Calculated properties

Tl₂HgAuCl₆ (C2/m, monoclinic) by HSE → calculated minimum direct band gap 1.55 eV, calculated band-gap energy (incl. SOC) 1.50 eV
ICl2 (P1) by HSE → calculated minimum direct band gap 2.70 eV, calculated band-gap energy (incl. SOC) 2.43 eV, calculated lowest direct bandgap including spin-orbit interaction 2.50 eV
Cs₂SrThO₄ (P2/m, monoclinic) by r²SCAN → calculated minimum direct band gap 2.77 eV, calculated band-gap energy (incl. SOC) 2.66 eV
Ba3Zn5Sc2O11 (F-43m) by HSE → calculated minimum direct band gap 4.16 eV, calculated band-gap energy (incl. SOC) 4.15 eV
Cs2NaLi3Sb2 (Pm) by HSE → calculated minimum direct band gap 1.32 eV, calculated band-gap energy (incl. SOC) 1.25 eV, calculated lowest direct bandgap including spin-orbit interaction 1.25 eV
NaVBr₄ (P1̄, triclinic) by r2SCAN+U+rVV10 → calculated minimum direct band gap 1.34 eV
(C₄H₁₀N₂)(C₆H₆O₂) (P1̄, triclinic) by HSE → calculated minimum direct band gap 4.18 eV, calculated band-gap energy (incl. SOC) 4.15 eV
Sr₄GeTeI₂ (P2/m, monoclinic) by r2SCAN+rVV10 → calculated minimum direct band gap 0.27 eV, calculated band-gap energy (incl. SOC) 0.26 eV
GaMo4Se8 (R3m) by HSE → calculated minimum direct band gap 1.14 eV
NaCa₂PuF₈ (I4/mmm, tetragonal) by HSE → calculated minimum direct band gap 3.68 eV
C₃H₈AgN₅O₂ (P2₁, monoclinic) by HSE → calculated minimum direct band gap 3.50 eV, calculated band-gap energy (incl. SOC) 3.49 eV
FrTiSe₂ (C2/c, monoclinic) by HSE → calculated minimum direct band gap 2.04 eV, calculated band-gap energy (incl. SOC) 1.90 eV